Simulation summary

## a-InGaZnO₄, Ga atom (bonded to 4 O; to 5 O without the defect; 3.98 Å from the defect) at an O vacancy holding two H (charge 0; as two H on metals; the missing O was bonded to 3 In and 1 Zn; nearest metals In at 1.8 Å, Zn at 2.0 Å, In at 2.2 Å, In at 2.6 Å and Ga at 3.5 Å)
r2SCAN results
remark: not checked against measurements; a learned potential made the glass; includes a lasting rearrangement of the glass; with the core hole its sign may differ
initial-state Ga 1s binding-energy shift (relative to its element's mean in the defect-free film): -0.16 eV
initial-state Ga 1s binding-energy shift (relative to the same atom without the defect): 0.09 eV